Calculated properties

- OH/H-terminated Si(100)-(2×1) (one of each per dimer, all OH on the same side of the dimer row), cell's unreacted O-H bonds (1, held in place) around the step O-H* + HfCl4 → O-HfCl3* + HCl, cell area 1.2 nm²: PBEsol Born charges (remark: not checked against measurements; rough, from few k-points) total IR intensity of their stretching modes before the reaction step (electric field normal to the surface) 17 km/mol